Relaxed structures from a DFT study of an O vacancy near the interface of orthorhombic HfO2(100) on amorphous Al2O3

They can include metastable forms and reference structures, such as a clean host or a free molecule. Learned potentials proposed many of the starting structures, and made any amorphous part.

A periodic cell (Al108Hf100O361, charge +2), relaxed in HSE06:
569
Lattice="11.312 11.2991 0 -11.2096 11.2991 0 0 0 24.4026" pbc="T T T"
O -5.028 12.884 0.039
O -4.113 15.239 0.012
O 7.172 15.247 0.02
O -7.636 8.145 0.104
O 3.614 8.159 0.101
O -3.8 8.724 0.138
O 7.473 8.69 0.125
O -6.754 10.743 0.109
O 4.498 10.751 0.086
O 6.255 12.89 0.084
O 1.431 14.708 0.15
O 1.421 3.376 0.206
O -2.655 6.11 0.161
O -6.519 15.77 0.237
O 4.759 15.781 0.245
O -2.619 17.4 0.155
O 10.053 10.045 0.384
O -1.197 10.058 0.359
O -0.155 6.462 0.539
O -9.436 10.943 0.534
O 1.825 10.967 0.524
O -2.217 13.489 0.519
O 9.062 13.493 0.531
O -0.111 17.755 0.524
Hf -4.779 11.029 0.835
Hf 6.414 11.053 0.917
Hf 4.147 6.383 1.026
Hf -2.408 4.238 1.131
Hf -9.268 12.921 1.143
Hf 1.961 12.969 1.107
Hf -2.369 15.539 1.119
Hf 4.203 17.657 1.052
Hf -0.197 8.347 1.201
Hf -0.146 19.614 1.212
Hf 1.062 5.073 1.402
Hf -8.029 9.668 1.433
Hf 3.256 9.711 1.446
Hf -5.66 14.318 1.442
Hf 1.133 16.368 1.406
Hf -3.71 7.207 1.501
Hf -1.344 11.923 1.537
Hf 5.586 14.316 1.455
Hf -3.687 18.49 1.491
Hf 9.91 11.916 1.552
O 3.824 13.113 1.814
O -7.421 13.079 1.945
O -3.083 10.882 1.951
O 8.154 10.918 1.975
O -0.625 4.023 2.094
O 1.539 8.581 2.063
O -0.607 15.362 2.087
O 1.589 19.881 2.086
O 5.898 6.148 2.22
O -5.337 6.205 2.255
O -1.816 7.918 2.409
O -6.123 10.155 2.437
O -1.786 19.21 2.397
O 0.457 1.148 2.499
O 2.804 5.672 2.513
O 5.097 10.185 2.45
O 0.495 12.464 2.484
O -3.926 14.721 2.542
O 7.363 14.705 2.544
O 2.864 16.94 2.516
O -5.069 12.474 2.585
O -7.404 7.982 2.728
O 3.856 7.984 2.706
O 6.105 12.509 2.682
O 1.7 3.365 2.837
O -2.884 5.64 2.78
O -0.691 10.239 2.829
O 1.69 14.699 2.757
O -2.873 16.951 2.776
O -0.654 21.543 2.866
O 0.423 6.367 3.127
O -4.137 8.509 3.129
O 7.089 8.505 3.11
O -8.565 10.948 3.11
O 2.664 10.883 3.132
O 0.455 17.696 3.115
O -1.829 13.065 3.216
O 9.456 13.064 3.239
O -6.347 15.193 3.227
O 4.951 15.239 3.216
Hf -6.693 11.736 3.556
Hf -2.458 9.638 3.687
Hf 8.773 9.615 3.672
Hf 4.392 11.936 3.7
Hf -0.128 2.861 3.766
Hf -4.648 5.088 3.831
Hf 2.103 7.47 3.765
Hf -0.087 14.198 3.757
Hf -4.633 16.411 3.844
Hf 2.176 18.699 3.782
Hf -3.658 13.145 4.049
Hf 3.072 4.284 4.053
Hf -1.38 6.341 4.081
Hf -5.9 8.513 4.098
Hf 5.31 8.62 4.073
Hf -10.437 10.861 4.11
Hf 0.817 10.881 4.09
Hf 7.591 13.115 4.065
Hf 3.13 15.366 4.101
Hf -1.357 17.639 4.059
O -3.608 11.084 4.602
O 7.723 11.058 4.643
O 3.224 13.306 4.62
O -1.159 4.316 4.723
O -5.798 6.536 4.728
O 5.387 6.558 4.678
O 0.941 8.845 4.654
O -1.242 15.616 4.668
O 1.081 20.164 4.689
O 2.369 5.874 5.12
O -2.058 8.076 5.073
O -6.537 10.283 5.056
O 4.681 10.366 5.099
O 0.198 12.601 5.117
O 2.472 17.106 5.113
O -2.009 19.39 5.068
O 0.175 1.306 5.166
O -5.576 12.619 5.229
O -4.297 14.825 5.166
O 6.982 14.822 5.17
O 5.841 12.59 5.341
O -3.156 17.113 5.349
O 1.609 3.406 5.4
O -3.159 5.783 5.354
O -7.692 8.056 5.377
O 3.548 8.104 5.354
O -0.958 10.345 5.385
O 1.36 14.84 5.373
O -0.823 21.639 5.438
O -9.029 11.183 5.748
O -0.176 6.555 5.835
O -4.642 8.814 5.819
O 6.579 8.813 5.798
O 2.072 11.057 5.835
O -2.439 13.315 5.819
O 8.843 13.317 5.83
O -6.901 15.574 5.78
O 4.366 15.564 5.849
O -0.117 17.862 5.8
Hf -4.79 10.857 6.341
Hf -2.549 4.054 6.409
Hf 4.205 6.352 6.401
Hf -0.309 8.612 6.379
Hf 6.462 10.849 6.368
Hf 1.993 13.09 6.386
Hf -2.502 15.372 6.393
Hf 4.265 17.612 6.411
Hf -0.25 19.892 6.4
Hf -9.383 13.035 6.599
Hf 0.94 5.089 6.719
Hf -3.513 7.372 6.71
Hf -8.015 9.649 6.702
Hf 3.233 9.659 6.732
Hf -1.278 11.915 6.708
Hf 9.92 11.884 6.736
Hf 5.521 14.147 6.738
Hf -5.741 14.18 6.715
Hf 1.01 16.419 6.71
Hf -3.479 18.689 6.703
O 6.045 6.22 7.233
O -7.466 13.052 7.203
O -0.707 3.899 7.287
O -5.195 6.223 7.259
O 1.517 8.541 7.285
O 8.261 10.746 7.307
O -2.998 10.768 7.28
O 3.815 12.99 7.29
O -0.679 15.263 7.288
O 1.578 19.894 7.306
O 2.719 5.605 7.677
O -6.248 10.177 7.734
O 0.512 12.413 7.716
O -3.97 14.701 7.745
O 2.776 16.946 7.699
O -1.718 19.211 7.743
O 0.384 1.069 7.786
O -1.756 7.92 7.752
O 5.033 10.153 7.776
O 7.29 14.699 7.755
O -5.106 12.445 7.948
O -2.822 5.626 7.964
O -7.377 7.923 7.974
O 3.877 7.898 7.965
O -0.657 10.163 7.983
O 6.169 12.429 8.01
O 1.659 14.673 8.021
O -2.796 16.939 7.954
O -0.623 21.433 8.033
O 1.559 3.342 8.096
O 0.388 6.217 8.43
O -4.102 8.467 8.446
O 7.146 8.456 8.448
O -8.606 10.832 8.427
O 0.44 17.572 8.433
O 2.688 10.746 8.494
O -1.841 13.047 8.465
O 9.39 13.047 8.49
O -6.327 15.26 8.451
O 4.944 15.255 8.481
Hf -4.653 5.122 8.997
Hf 2.103 7.342 8.976
Hf -2.444 9.673 9.043
Hf -6.839 11.866 9.002
Hf 4.418 11.86 9.029
Hf -0.141 14.14 9.019
Hf -4.607 16.426 8.987
Hf 2.174 18.644 8.989
Hf -0.249 2.838 9.093
Hf 8.804 9.649 9.079
Hf -1.413 6.37 9.35
Hf -10.45 10.733 9.32
Hf 0.82 10.764 9.283
Hf -1.362 17.645 9.337
Hf 3.092 3.988 9.361
Hf -5.888 8.521 9.384
Hf 5.361 8.529 9.39
Hf -3.644 13.132 9.393
Hf 7.599 13.128 9.432
Hf 3.143 15.278 9.36
O -5.914 6.489 9.813
O 5.34 6.488 9.806
O 0.918 8.746 9.891
O -3.592 11.107 9.933
O -8.038 13.238 9.891
O 3.227 13.24 9.915
O 0.994 20.044 9.923
O -1.247 4.343 9.994
O 7.685 11.108 9.969
O -1.19 15.624 9.971
O 2.429 5.715 10.214
O 2.486 17.012 10.222
O 0.175 1.175 10.31
O 0.236 12.491 10.277
O -4.244 14.868 10.329
O -2.009 8.095 10.395
O -6.545 10.303 10.438
O 7.017 14.873 10.357
O -1.948 19.369 10.396
O -3.233 5.857 10.515
O 4.719 10.293 10.483
O -3.189 17.146 10.51
O -7.746 8.024 10.63
O 3.501 8.026 10.62
O -0.996 10.386 10.586
O 10.265 10.364 10.618
O 1.294 3.455 10.727
O -5.508 12.629 10.658
O 5.758 12.624 10.691
O 1.35 14.757 10.691
O -4.543 8.848 10.995
O 6.74 8.849 10.985
O -2.382 13.31 11.134
O -0.201 6.581 11.167
O -9.164 10.875 11.158
O 2.079 10.874 11.167
O 8.904 13.325 11.154
O -6.889 15.516 11.192
O 4.376 15.516 11.21
O -0.147 17.869 11.171
Hf 1.911 12.849 11.496
Hf -9.345 12.852 11.501
Hf -2.684 4.143 11.646
Hf 4.072 6.257 11.596
Hf -0.257 8.712 11.623
Hf -2.627 15.432 11.623
Hf 4.13 17.551 11.604
Hf -0.202 19.99 11.642
Hf -4.784 10.812 11.666
Hf 6.479 10.806 11.689
Hf 0.783 5.026 11.902
Hf -3.428 7.385 11.942
Hf 0.846 16.319 11.887
Hf -3.376 18.672 11.941
Hf -7.892 9.501 12.088
Hf 3.366 9.502 12.087
Hf -1.253 11.908 12.143
Hf 10.016 11.899 12.164
Hf -5.895 14.026 12.183
Hf 5.364 14.028 12.204
O -5.382 6.776 12.327
O 5.87 6.79 12.318
O -0.872 4.081 12.648
O -0.817 15.382 12.628
O 2.356 5.894 12.706
O -2.88 10.628 12.654
O 8.385 10.624 12.677
O -7.812 13.255 12.721
O 3.443 13.256 12.723
O 2.41 17.191 12.711
O 1.481 8.497 12.755
O 1.543 19.791 12.761
O 0.401 1.614 12.914
O 0.438 12.92 12.9
O -4.13 14.679 12.933
O 7.139 14.676 12.957
O -2.968 5.684 13.077
O -1.624 8.054 13.094
O -6.083 9.791 13.127
O 5.184 9.771 13.144
O -0.213 10.307 13.075
O -2.921 16.974 13.065
O -1.574 19.344 13.103
O -0.152 21.597 13.087
O -5.116 12.226 13.164
O 6.143 12.22 13.185
O -7.458 7.682 13.391
O 3.793 7.685 13.383
O -3.909 8.223 13.806
O 7.353 8.207 13.813
O -1.866 1.927 13.9
Al -0.333 2.944 13.935
O 1.359 3.854 13.874
Al -5.658 7.74 13.871
Al 5.594 7.756 13.865
O -8.414 10.404 13.867
O 2.846 10.405 13.865
O -1.829 13.239 13.881
Al -0.293 14.25 13.922
O 1.407 15.151 13.87
Al 2.097 7.132 14.016
Al -2.623 9.478 14.042
Al 2.153 18.429 14.02
Al 8.634 9.466 14.056
O -6.81 15.068 14.096
O 4.456 15.065 14.1
Al 2.876 2.873 14.154
Al 1.177 9.881 14.163
Al 2.927 14.176 14.15
Al 1.233 21.179 14.176
Al -3.328 14.017 14.336
O 0.311 6.334 14.419
Al 7.949 14.007 14.351
O 0.368 17.636 14.426
Al -3.597 5.711 14.726
Al -1.117 7.332 14.704
Al -3.557 17.025 14.712
Al -1.062 18.626 14.714
O -5.349 6.048 14.78
O 5.9 6.056 14.768
Al -4.844 11.64 14.796
Al 6.422 11.638 14.815
Al -7.073 9.918 14.975
Al 4.186 9.921 14.976
Al 4.454 5.136 15.17
O -3.509 10.527 15.223
O 7.747 10.514 15.236
Al 4.513 16.429 15.176
O 2.746 5.79 15.324
O 1.569 8.392 15.257
O 2.804 17.082 15.328
O 1.624 19.689 15.263
O -3.185 4.117 15.409
Al 0.969 4.937 15.378
O -6.023 8.494 15.45
O -1.265 9.027 15.362
O -3.157 15.427 15.392
Al 1.018 16.233 15.375
O -1.213 20.319 15.37
O 5.229 8.492 15.455
O -4.266 13.122 15.471
O 7.008 13.116 15.487
O -8.89 13.403 15.53
O 2.385 13.405 15.529
O -0.486 3.835 15.571
O -10.498 10.945 15.611
O 0.764 10.947 15.6
O -0.447 15.145 15.557
O -2.364 6.578 15.707
O -2.314 17.869 15.706
O -6.222 11.289 15.766
O 5.038 11.289 15.773
O -8.05 9.92 16.493
O 3.208 9.922 16.494
Al -9.565 12.203 16.497
Al 1.715 12.194 16.482
Al -0.292 9.934 16.556
Al -1.877 15.285 16.627
Al -0.244 21.231 16.564
Al -1.91 3.962 16.651
O 4.423 4.855 16.922
Al 2.199 8.612 16.915
Al -3.088 10.273 16.919
Al 8.17 10.267 16.932
O 4.481 16.155 16.928
Al 2.25 19.913 16.92
Al -5.168 8.113 16.955
Al 6.083 8.114 16.959
O 1.157 5.22 17.198
Al -3.922 13.292 17.163
Al 7.347 13.289 17.179
O -2.173 13.627 17.242
O 1.206 16.517 17.194
O -2.218 2.314 17.286
O -3.435 8.599 17.285
O 7.819 8.594 17.29
O -4.632 6.434 17.4
O -1.49 10.869 17.417
O 9.767 10.855 17.428
Al 2.962 16.941 17.445
O -4.591 17.734 17.395
Al 2.911 5.643 17.452
Al -6.937 10.967 17.455
Al 4.329 10.965 17.463
Al -2.73 6.861 17.631
Al -2.688 18.16 17.635
O 0.46 1.375 17.747
O 3.089 7.364 17.736
O -3.946 11.601 17.728
O 7.307 11.595 17.732
O 0.528 12.688 17.719
O 3.136 18.661 17.738
O 0.715 9.148 17.78
O -8.419 11.96 17.839
O 2.847 11.957 17.835
O 0.767 20.446 17.787
O -5.94 9.385 17.873
O 5.322 9.39 17.885
O -4.797 14.501 17.93
O 6.469 14.502 17.936
Al -5.299 16.145 17.884
Al 5.965 16.145 17.895
O -2.292 5.064 17.973
O -2.262 16.365 17.965
O -0.975 7.143 18.235
Al -1.135 12.509 18.161
Al 10.112 12.479 18.229
O -0.927 18.439 18.235
Al 0.213 5.842 18.573
Al 0.264 17.141 18.569
O -6.18 11.545 19.003
O 5.084 11.559 19.008
Al 1.692 12.4 19.142
Al -9.568 12.402 19.157
O 3.096 5.342 19.276
Al 0.045 8.323 19.276
O 3.144 16.638 19.267
Al 0.093 19.62 19.28
Al -4.332 11.398 19.442
Al 6.929 11.409 19.448
O 1.214 6.992 19.461
O 1.26 18.288 19.467
Al -6.287 9.226 19.56
Al 4.983 9.232 19.576
O -5.39 16.25 19.645
O 1.667 2.854 19.729
O -3.313 6.795 19.709
Al 3.052 7.239 19.721
O -1.071 13.398 19.737
O 1.709 14.149 19.717
O 5.871 16.248 19.656
O -3.264 18.096 19.703
Al 3.099 18.532 19.721
O -1.101 2.124 19.78
O -0.448 4.74 19.776
O -6.296 7.484 19.841
O 4.969 7.488 19.843
O -8.061 9.189 19.811
O 3.206 9.194 19.812
O -0.41 16.028 19.753
Al -2.256 5.135 19.938
O 0.53 11.154 19.944
Al -2.214 16.432 19.93
O -10.727 11.157 19.965
O -2.494 11.465 20.03
O 8.806 11.491 19.983
O -1.469 8.878 20.125
O -1.419 20.181 20.125
Al 3.042 3.883 20.221
Al 3.087 15.18 20.212
O -3.18 3.702 20.306
Al -4.989 6.462 20.325
Al 6.272 6.461 20.32
O -4.841 9.952 20.317
O 6.421 9.976 20.339
O -4.45 12.92 20.346
O -6.782 14.126 20.279
O 4.478 14.13 20.285
O -3.13 14.991 20.292
Al 0.089 3.209 20.415
Al -6.774 12.379 20.422
Al 4.474 12.383 20.424
O 6.83 12.922 20.363
Al 0.118 14.492 20.379
Al -4.972 14.675 20.395
Al 6.291 14.676 20.415
O -8.46 11.869 20.513
O 2.792 11.872 20.502
Al -1.046 10.566 20.634
Al 10.22 10.561 20.648
Al -2.658 13.265 20.614
Al 8.617 13.284 20.629
Al -9.21 10.221 20.732
Al 2.046 10.224 20.72
O 0.824 8.922 20.953
O 0.871 20.224 20.965
Al -2.395 7.677 21.114
Al -2.344 18.978 21.117
O -1.929 17.282 21.549
O -1.98 5.986 21.56
O 3.026 7.162 21.786
O 3.08 18.455 21.784
O 2.524 4.28 21.93
O -6.204 11.595 21.94
O 5.039 11.615 21.947
O 2.56 15.584 21.911
O -3.533 8.695 22.042
O 7.723 8.695 22.037
O 0.236 2.757 22.127
O -4.873 6.261 22.065
Al -4.931 10.249 22.054
Al 6.308 10.274 22.083
O 0.25 14.053 22.09
O -4.824 17.557 22.058
O -5.047 14.837 22.225
O 6.223 14.829 22.245
O 0.473 6.336 22.439
Al 0.287 8.092 22.387
O -8.482 10.076 22.412
O 2.763 10.086 22.403
O -0.986 10.546 22.387
O 10.254 10.545 22.402
O -2.524 13.371 22.389
O 8.754 13.375 22.406
O 0.523 17.63 22.435
Al 0.333 19.385 22.394
O -5.975 8.881 22.547
O 5.276 8.883 22.536
Al 2.134 5.889 22.625
Al 2.184 17.185 22.627
Al -7.674 8.526 22.773
Al 3.575 8.541 22.774
Al 1.81 2.973 22.925
O -1.418 7.974 22.903
Al 1.824 14.278 22.882
O -1.373 19.267 22.899
Al -4.694 7.769 23.107
Al 6.561 7.772 23.092
Al -7.545 11.442 23.092
Al 3.686 11.457 23.089
Al -1.232 5.999 23.275
O -3.822 10.857 23.335
Al -4.009 13.804 23.293
Al 7.267 13.799 23.318
Al -1.188 17.295 23.269
Al -1.101 2.47 23.42
Al -2.41 9.565 23.363
Al 8.819 9.557 23.385
O 7.409 10.848 23.375
O -8.442 12.904 23.437
O 2.777 12.916 23.394
Al -1.071 13.772 23.4
Al -5.183 16.276 23.368
Al 6.095 16.279 23.38
O -1.223 4.229 23.786
O 0.834 8.914 23.813
Al 0.286 10.659 23.778
O -1.206 15.524 23.765
O 0.877 20.207 23.823
Al 0.312 21.944 23.791
O -0.125 1.096 24.223
O -0.081 12.409 24.203
O -5.339 6.668 24.33
O 5.898 6.671 24.312
O 2.432 5.814 24.356
O 2.494 17.121 24.354
